Calculated properties

| compound | space group | theory | result |
|---|---|---|---|
| Ce2Ta2O7Cl2 | C2/m | r2SCAN+U | maximum integrated spin magnetization within an atomic sphere 0.93 Bohr magnetons |
| LiMnBO3 | P-6 | r2SCAN+U | maximum integrated spin magnetization within an atomic sphere 4.14 Bohr magnetons |
| Ba1 Gd2 O4 | No. 227 | DFT-r2SCAN | maximum integrated spin magnetization within an atomic sphere 6.86 Bohr magnetons; average spin splitting within 1 eV below the valence band maximum 0.039 eV; avg. spin splitting (CBM to CBM + 1 eV) 0.024 eV; stabilization energy of the best altermagnetic state over the best competing magnetic state 0.0 meV per magnetic atom |
| Co1 La2 Si2 | No. 12 | DFT-r2SCAN | maximum integrated spin magnetization within an atomic sphere 1.23 Bohr magnetons |
| Eu1 F6 W1 | No. 12 | r2SCAN+U | maximum integrated spin magnetization within an atomic sphere 6.42 Bohr magnetons |
| Ge1 Mn2 O4 | No. 62 | r2SCAN+U | maximum integrated spin magnetization within an atomic sphere 4.26 Bohr magnetons; average spin splitting within 1 eV below the valence band maximum 0.020 eV; avg. spin splitting (CBM to CBM + 1 eV) 0.009 eV; stabilization energy of the best altermagnetic state over the best competing magnetic state 1.5 meV per magnetic atom |
| Co1 S4 Ti2 | No. 12 | DFT-r2SCAN | maximum integrated spin magnetization within an atomic sphere 1.76 Bohr magnetons |
| Gd1 K1 Se4 Si1 | No. 4 | r2SCAN+rVV10 | maximum integrated spin magnetization within an atomic sphere 7.00 Bohr magnetons; average spin splitting within 1 eV below the valence band maximum 0.009 eV; avg. spin splitting (CBM to CBM + 1 eV) 0.005 eV; stabilization energy of the best altermagnetic state over the best competing magnetic state 0.0 meV per magnetic atom |